Simulation summary

Q: What does rev-vdW-DF2 give for the reaction SiHF* → SiF* + H* on Si-terminated Mo5Si3(110) (remark: the barrier may be too low, as DFT didn't follow the whole path)?
A: The Si-H distance in the transition state (breaking bond) is 1.92 Å, the magnitude of the transition state's imaginary frequency (rigid slab) is 315 cm-1, the net Bader charge on the adsorbate in the transition state is -0.30 e and the zero-point correction to the forward barrier is -0.06 eV.

Q: What does rev-vdW-DF2 give for SiH3CH3* → SiH2CH3* + H* on the Si-terminated CoSi2(111) surface with 3.6 CO/nm² preadsorbed (surface cell area 1.12 nm²)?
A: The Si-H distance in the transition state (breaking bond) is 1.75 Å, the magnitude of the transition state's imaginary frequency (rigid slab) is 580 cm-1, the net Bader charge on the adsorbate in the transition state is -0.16 e and the zero-point correction to the forward barrier is -0.07 eV.